First-principles data

| formula | symmetry | case | method | remark | result |
|---|---|---|---|---|---|
| interstitial Ru atom in sp²-bonded a-BN | - | most stable site in each amorphous cell, cell-averaged | r2SCAN | not checked against measurements; the glass is a bond-switching model | (+1/0) level relative to the valence band maximum 0.91 eV; (0/−1) level relative to the valence band maximum 1.69 eV |
| amorphous In-Ga-Zn oxide (In:Ga:Zn = 1:3:2) | - | Ga atom (bonded to 4 O; 2.34 Å from the defect) at interstitial H (charge -1; as a hydroxyl; nearest metals Ga at 2.3 Å, Zn at 2.5 Å, Ga at 2.8 Å, Zn at 2.8 Å and Ga at 2.9 Å) | HSE06 on r2SCAN geometries | such values missed their lab check; a learned potential made the glass; metals trap two of the electrons, and in HSE06 such forms are almost never as stable as charge +1 | ⁷¹Ga quadrupole coupling constant (C_Q) 20.8 MHz |
| Ga + Te system (two neutral atoms in free space) | - | state: lowest found, energy reference: free atoms | scalar-relativistic ωB97M-V | not checked against measurements | pair interaction energy at an interatomic distance of 0.3 Å 9725.3 eV; pair interaction energy at an interatomic distance of 0.35 Å 6552.2 eV; pair interaction energy at an interatomic distance of 0.45 Å 3267.9 eV; pair interaction energy at an interatomic distance of 0.5 Å 2335.9 eV; pair interaction energy at an interatomic distance of 0.6 Å 1292.4 eV; pair interaction energy at an interatomic distance of 0.7 Å 770.0 eV |
| unpassivated Si(100) reconstructed into asymmetric dimers with p(2×2) periodicity | - | band of the C-H stretch of CH3 bonded to N (one mode per cell) at the reacting site after the step Hf(NEtMe)4 → Hf(NEtMe)3* + NEtMe*, 1.2 nm² supercell | rev-vdW-DF2 | the product may have lower forms | harmonic frequency 2904 1/cm |
| HfZrO4 | Pc | complex of Hf-site Si and the O vacancy, ordered phase of the alloy, minimum-energy defect configuration at each q | HSE06 | not checked against measurements | lowest principal value of the force dipole tensor at defect charge q = +2, Fermi level at the top of the valence band (positive when it dilates the crystal) -11.4 eV; intermediate principal component of the defect elastic dipole in charge state +2, Fermi energy at the valence-band maximum, positive for a defect that expands the host -4.6 eV; P1 in the +2 charge state for EF = Ev (elastic dipole principal values ordered P1 ≥ P2 ≥ P3, positive for dilatation of the crystal) 3.4 eV |
| unimolecular gas-phase decomposition of H3PO4 to PO(OH)2 + OH | - | parent molecule: phosphoric acid | PBE0-D3(BJ)//ωB97X-D3(BJ) | not checked against measurements | bond dissociation energy at 0 K 4.98 eV |
| CHCHC adsorbed on the Si-terminated TiSi(210) surface (b < c < a) | - | - | RPBE//rev-vdW-DF2 | the same calculation in rev-vdW-DF2 missed its lab check | formation energy w.r.t. CH4(g) + H2(g) 4.47 eV |
| a parallel bilayer of BN in Ab Bc stacking | - | under a vertical pressure of 1 GPa, sites lettered from the bottom, anions in capitals | HSE06 on r2SCAN+rVV10 geometries | not checked against measurements | average electrostatic potential at the top-layer atoms relative to the bottom-layer atoms 132.7 mV |